DFT results

crystal, space group, case, method, remark, result
bulk crystalline SnF₄, I4/mmm, "etch reaction SnF4(s) + 2 H(Me2amd)(g) → SnF2(Me2amd)2(g) + 2 HF(g) (Me2amd = N,N'-dimethylacetamidinate)", RPBE//r²SCAN+rVV10, only r2SCAN+rVV10 has a lab check's verdict, overall reaction energy per removed atom 0.11 eV
the aqueous cleavage of the Ta-N bond of TaO(OH)2-NHTaO(OH)2 (a cluster model of the oxidised surface of a nitride of Ta) by HCl, -, "3 further explicit waters, etchant at 1 mol/L, its parts already together, a path on which the metal first binds the new group", ωB97M-V/SMD//B3LYP-D4, "this method missed its lab check; includes the metal's uptake of water; the metal may hold too few waters; forms with a further bridge, which can be much lower, were left out", "Gibbs free energy of the reactant complex relative to the separated reactants at 25 °C -124.7 kJ/mol; first transition-state free energy referenced to the reactants at infinite separation (tantalum–chlorine bond formation, 25 °C) -114.2 kJ/mol; relative free energy of the pre-cleavage intermediate carrying a new non-aqua ligand on the metal (25 °C, sum of isolated reactants set to zero) -139.2 kJ/mol; Gibbs free energy of TS2 (Ta–N bond cleavage with H transfer) relative to the separated reactants at 25 °C -92.7 kJ/mol; free energy of the product complex with respect to the isolated reactants at 25 °C -185.3 kJ/mol"
BAs, F-43m, "Au on B's site at the As core of the 90° Shockley partial, Burgers vector 1/6⟨112⟩, line along ⟨110⟩, glide plane (111), core structure: glide set, with the double-period reconstruction, one defect per 13.5 Å of line", r²SCAN, "this method missed its lab check in Si; the core shifts or is rebuilt, so it depends on the defects' spacing; the clean dislocation would itself be charged; includes the potential of a charged line, which depends on the cell", "binding energy to the dislocation, positive if they attract, Fermi level 46% of the way up the gap, charge -2 at the core and -1 in the bulk 3.55 eV"
amorphous TiSi2O6, -, "reaction Si-O + H2O → Si-OH + H-O of one molecule with one Si-O bond, at one 1.61 Å bond picked as typical, with the attacked Si bonded to 4 O, and the leaving O to 2 Si at an angle of 155° to the bond", r²SCAN+rVV10, not checked against measurements; a learned potential made the glass; other bonds change too; the search is unsure in glasses with a metal, energy of the pre-reaction complex relative to the gas-phase molecule and the bare glass -0.60 eV
amorphous indium gallium zinc oxide with an atomic ratio of In:Ga:Zn = 4:1:1, -, "O atom (bonded to 2 In and 1 Ga; 3.20 Å from the defect) at an O vacancy with one H 3.5 Å away (charge -1; as H on metal; the missing O was bonded to 2 In and 1 Ga; the metals nearest to the vacant site are In at 1.7 Å, In at 1.8 Å, In at 2.1 Å, In at 3.0 Å and In at 3.6 Å)", LAK on r²SCAN geometries, "such values missed their lab check; a learned potential made the glass; it may ionize in a larger cell; metals trap two of the electrons, and in HSE06 such forms are almost never as stable as charge +1", NQCC C_Q for ¹⁷O 4.24 MHz
4H-silicon carbide, -, "O at an interstitial site paired with Si-site Mg, 4H polytype, charge -1, spin 1/2, on the quasi-cubic site of Si, about Cs symmetry, nucleus: O with 1 C at 1.35 Å, 1 Si at 1.63 Å and 1 Mg at 1.94 Å, part of the defect, 1.35 Å from the atom with the most spin", r²SCAN on HSE06 geometries, -, e²qQ/h for ¹⁷O -7.78 MHz; local spin population from Voronoi analysis 0.092 electrons
metathesis reaction SiH₃N(CH₃)₂ + SnCl₄ → SiH₂ClN(CH₃)₂ + SnHCl₃ in the gas phase, -, -, ωB97X-D3(BJ), -, "Si–H bond distance (reacting bond, first reactant) 1.49 Å; Mayer bond order of the first reactant's reacting silicon–hydrogen bond 0.95; q_Hirshfeld(Si) in the first reactant 0.34 e; R_Sn–Cl (reacting bond in reactant 2) 2.28 Å; MBO of the reacting Sn–Cl bond in reactant 2 1.04; Hirshfeld partial charge on the Sn atom of the second reactant 0.56 e"
AlN (aluminum nitride), -, "Al vacancy paired with Al-site Zr, charge 0, spin 1, about Cs symmetry, nucleus: N with 4 Al at 1.88 to 1.90 Å, 2.91 Å from the atom with the most spin, mean of 2 alike", r²SCAN on HSE06 geometries, -, ¹⁴N quadrupole coupling constant e²qQ/h -0.07 MHz; local spin population from Voronoi analysis 0.036 electrons